Computed values

When Zr-site Re (Re_Zr) in monoclinic ZrO2 is calculated with DD-RSH-CAM, the full width at half maximum of the emission band at room temperature for hole capture at charge 0 is 0.77 eV. When a C–F defect pair (C_Si–F_i) in Si (charge 0, spin 1/2, about Cs symmetry, nucleus: Si with 1 F at 1.75 Å and 3 Si at 2.33 Å, 3.54 Å from the atom with the most spin) is calculated with HSE06 (remark: this charge is never the stable one; probably depends on the cell's size; the isotropic part lacks core polarization), the ²⁹Si A-tensor principal component of least magnitude is -17.9 MHz, the intermediate-magnitude principal value of the ²⁹Si hyperfine tensor is -17.9 MHz and the ²⁹Si principal hyperfine coupling constant of largest magnitude is -21.3 MHz. When a surface Ir atom (bonded to O and 9 Ir, and to Co of the adsorbate; 1.1 Å below the adsorbate-free surface's top heavy atom) beside reacted CoCp(CO)2 (split into C6H5CoO (on Ir) and CO (on Ir)) on Ir(111), with a quarter layer of O in fcc hollows (2×2) (coverage 0.98 per nm²) is calculated with RPBE ΔSCF on r²SCAN+rVV10 geometries (remark: its lab check passed, but had no case like this; other products may be lower), the Fermi-referenced Ir 4f7/2 XPS binding energy calibrated to a single measured peak is 60.84 eV and the XPS chemical shift of Ir 4f7/2 from the substrate component is 0.03 eV. We ran rev-vdW-DF2 on the reaction N(CH3)3* → CH3N(CH2)CH3* + H* on Al-terminated γ-TiAl(110) (remark: not checked against measurements) and found that its reaction energy with each species adsorbed separately is 0.03 eV. We ran r²SCAN+rVV10 on 5-atom Rh cluster on the Mo(110) surface (most stable configuration found, no reaction with the surface) (remark: this method missed its lab check) and found that its island binding energy per atom with respect to well-separated adatoms (> 0 if bound) is 0.17 eV, its detachment energy of one atom to an isolated adatom is 0.29 eV, its formation energy per atom with respect to bulk metal is -0.38 eV, its Eb/n relative to isolated gas-phase atoms (positive = bound) is 6.16 eV and its energy required to break up into separate 3- and 2-atom clusters on the surface is 0.51 eV. We ran HSE06 on r²SCAN+rVV10 geometries on a 4-layer stack of H-MoTe2 in AbA CaC AcA CbC stacking (sites labeled bottom to top, uppercase for anions and lowercase for cations) (remark: not checked against measurements) and found that its layer-projected weight of the conduction band minimum (CBM) on layer 1 from the bottom is 10 %, its layer-projected weight of the conduction band minimum (CBM) on layer 2 from the bottom is 40 %, its layer-projected weight of the conduction band minimum (CBM) on layer 3 from the bottom is 40 % and its layer-projected weight of the conduction band minimum (CBM) on layer 4 from the bottom is 10 %. We ran r²SCAN+rVV10 on 6-atom W cluster on the Pt(111) surface (remark: this method missed its lab check; reactions weren't searched for, so a lower one may exist) and found that its relative energy of the surface-bond-cleaving geometry versus the lowest-lying intact geometry is -3.44 eV. We ran r²SCAN+rVV10 on a self-supporting (100)-cut sheet of tetragonal anatase (I41/amd) TiO2 made up of 8 layers of cations (2×1 in-plane cell, NH takes the place of 4 of the oxygen atoms per 72 Å² of each surface) (remark: not checked against measurements) and found that its average bond length of 3-fold coordinated surface N is 1.94 Å, its average net atomic charge (Bader) of surface nitrogen with 3 cation neighbors is -1.45 e, its average M–NH2 bond length for surface NH2 coordinated to 2 cations is 2.13 Å, its mean Bader charge qB of surface NH2 species shared by 2 metal centres is -0.53 e, its average bond length of 2-fold coordinated surface O is 1.84 Å and its average net atomic charge (Bader) of surface oxygen with 2 cation neighbors is -1.08 e. When a surface O atom (bonded to H and 2 Al, and to Ta of the adsorbate; donating 2 H bonds to O; level with the adsorbate-free surface's top heavy atom; O-Al 1.92 to 2.00 Å, O-adsorbate Ta 2.21 Å) beside the adsorbed product of the step O-H* + TaCl5 → O-TaCl4* + HCl on hydroxylated α-Al2O3(0001), with 15.3 bridging OH per nm² (coverage 0.73 per nm²) is calculated with r²SCAN on r²SCAN+rVV10 geometries (remark: the product may have lower forms), the Q_Bader of O (ground state) is -1.46 e and the Bader charge of O with the core hole (hole charge included) is -0.93 e. We ran PBE0-D3(BJ) on the gas-phase reaction MoI3 + NH3 → MoI2(NH2) + HI (remark: not checked against measurements) and found that its ΔH_298K for the reaction is 53.3 kJ/mol and its reaction entropy change at 298 K, 1 bar is 9 J/(mol K). We ran transition-state theory on rev-vdW-DF2//r²SCAN+rVV10 on the reaction [C4H7O2]* + MoO2Cl2 → Cl* + [C4H7O2]MoO2Cl at a full inhibitor layer of butanoic acid (bound by nPrCOOH + NH2* → C4H7O2* + NH3; 4.3 per nm²), less one molecule per cell, on a-Si3N4 slab terminated by NH2 (4.3 nm⁻²) and NH (4.3 nm⁻²) (surface cell area 1.16 nm², p = 10 Pa) (remark: not checked against measurements; an unconfirmed saddle; its edge-sharing tetrahedra may be unusually reactive; one patch of a glass that a learned potential made; the slab has a lower form; with estimated vibrations) and found that its log10 of the net turnover frequency in s⁻¹ at 250 °C, neglecting competing reactions is -9.9, its log10 of the net turnover frequency in s⁻¹ at 400 °C, neglecting competing reactions is -7.8 and its log10 of the net turnover frequency in s⁻¹ at 550 °C, neglecting competing reactions is -6.5. We ran transition-state theory on HSE06-D3(BJ)//r²SCAN+rVV10 on the reaction O-H* + RuO4 → O-RuO3(OH)* at a full inhibitor layer of 1,2,4-triazole (bound by triazole + OH* → C2H2N3* + H2O; 3.4 per nm²) on amorphous SiO2 with 4.1 OH per nm² (1.45 nm² cell, gas at 10 Pa) (remark: not checked against measurements; an unconfirmed saddle; its electronic state is in doubt; one patch of a glass that a learned potential made; the product can fall back, so it assumes a further step that takes 1 s; the slab has a lower form; with estimated vibrations) and found that its log10 of the net turnover frequency in s⁻¹ at 150 °C, neglecting competing reactions is -33.6, its log10 of the net turnover frequency in s⁻¹ at 250 °C, neglecting competing reactions is -29.5 and its log10 of the net turnover frequency in s⁻¹ at 350 °C, neglecting competing reactions is -26.7. When the reaction butanal → C4H7O* + H* (by C-H scission) on pristine Ru(0001) (surface cell area 1.01 nm², p = 10 Pa) is calculated with transition-state theory on r²SCAN+rVV10 (remark: this method missed its lab check on sticking probabilities), the log10 of the pre-exponential factor for the reaction from the adsorbed state in s⁻¹ at 250 °C is 13.0, the log10 k_fwd (k_fwd in s⁻¹, adsorbed reactant) at 250 °C is 13.0, the log10 of the reverse rate constant in s⁻¹ at 250 °C is 6.6 and the log10 of the reactive sticking probability at 250 °C is 0.0. We ran ωB97M-V//ωB97X-D3(BJ) on gaseous ZrI2 (name: zirconium diiodide) (remark: a ground state's spin is unsure) and found that its energy change of the anion on relaxation from the neutral geometry is -0.15 eV. When an O atom (bonded to 4 In; 3.32 Å from the defect) at an O vacancy holding one H (charge -1; as H on metal; the missing O was bonded to 2 In and 2 Zn; nearest metals Ga at 1.6 Å, In at 1.6 Å, Zn at 2.1 Å, Ga at 3.2 Å and Zn at 3.4 Å) in amorphous mixed oxide of indium, gallium and zinc in the atomic proportions 3:1:1 is calculated with LAK on r²SCAN geometries (remark: such values missed their lab check; a learned potential made the glass; it may ionize in a larger cell; metals trap two of the electrons, and in HSE06 such forms are almost never as stable as charge +1), the ¹⁷O quadrupolar coupling constant C_Q is -1.95 MHz. We ran r²SCAN-D4//ωB97X-D3(BJ) on gaseous Co(OMe) (name: methoxocobalt) (remark: not checked against measurements; a ground state's spin is unsure) and found that its IE_ad is 7.57 eV, its E(neutral) − E(anion) with both at the neutral equilibrium geometry is 1.16 eV and its adiabatic electron affinity (AEA) is 1.22 eV.